rutile GeO2 (P42/mnm) containing 7.5×10²⁰ cm⁻³ substitutional Ce on Ge sites (2.08% site fraction), periodic array of neutral dopants, at the undoped r2SCAN lattice, site symmetry mmm, no spin-orbit coupling by LAK on r²SCAN geometries (remark: not checked against measurements; another form is close in energy, and other methods may prefer it) => calculated mean energy of the Ce f level in the gap (above the valence band edge) 2.66 eV, calculated bottom of the Ce f level in the gap (above the valence band edge) 2.66 eV, calculated top of the Ce f level in the gap (above the valence band edge) 2.66 eV, filling of the Ce f level in the gap 0.0 %, share on Ce of the Ce f level in the gap 99 %